Calculated properties

We ran transition-state theory on r²SCAN+rVV10 on the etch step (*O)2SiCl2 + HF(g) → (*O)SiCl2F + *OH (HF breaking the Si-O back bond) on α-quartz SiO2(0001) with 9.7 geminal silanols per nm² (1.44 nm² cell) (remark: this method missed its lab check on barriers) and found that its log10 of the rate of crossing the barrier in s⁻¹ (from the gas at 1 Torr, per free site, 25 °C) is -15.0, its log10 of the rate of crossing the barrier in s⁻¹ (from the gas at 1 Torr, per free site, 250 °C) is -7.6, its log10 of the rate of crossing the barrier in s⁻¹ (from the gas at 1 Torr, per free site, 600 °C) is -3.5, its log10 of the rate constant of crossing the barrier in s⁻¹ (from the adsorbed state, 25 °C) is -12.5, its log10 of the rate constant of crossing the barrier in s⁻¹ (from the adsorbed state, 250 °C) is -1.9 and its log10 of the rate constant of crossing the barrier in s⁻¹ (from the adsorbed state, 600 °C) is 3.8.
We ran transition-state theory on r²SCAN+rVV10 on the etch step (*Si)(*SiH)SiF2 + H2O(g) → (*SiH)SiF2(OH) + *SiH (H2O breaking the Si-Si back bond; once the site has reacted with 1 HF) on Si(110), with one H on each top Si atom (1.25 nm² cell) (remark: this method missed its lab check on barriers; a higher saddle may lie on the way) and found that its log10 of the rate of crossing the barrier in s⁻¹ (from the gas at 1 Torr, per free site, 25 °C) is -8.7, its log10 of the rate of crossing the barrier in s⁻¹ (from the gas at 1 Torr, per free site, 250 °C) is -4.1, its log10 of the rate of crossing the barrier in s⁻¹ (from the gas at 1 Torr, per free site, 600 °C) is -1.6, its log10 of the rate constant of crossing the barrier in s⁻¹ (from the adsorbed state, 25 °C) is -3.2 and its log10 of the rate constant of crossing the barrier in s⁻¹ (from the adsorbed state, 250 °C) is 2.7.